Simulation summary

CaIn5O8 in F-43m, No. 216 | r²SCAN | volume 14.2 Å^3/atom
ZrW2 in Fd-3m | r²SCAN | total magnetic moment per atom 0.00 Bohr magnetons per atom
Ca2Sc2O5 in C2/m | HSE06 | calculated energy gap 5.10 eV
RbPd2Te3 in R-3m, No. 166 | r²SCAN | total magnetic moment per atom 0.00 Bohr magnetons per atom
Zr4O in R-3, (2-1-16) surface | r²SCAN | electron work function 3.71 eV
Rh5Pt2 in C2/m, No. 12, (31-1) facet | r²SCAN | surface energy per unit area 2.08 J/m²
Sr9Sn3O2 in P-3m1, No. 164, neutral Sr vacancy | r²SCAN | vacancy-induced change in total magnetic moment 0.01 Bohr magnetons
rutile TiO2, neutral O vacancy | r²SCAN | vacancy-induced change in total magnetic moment 1.28 Bohr magnetons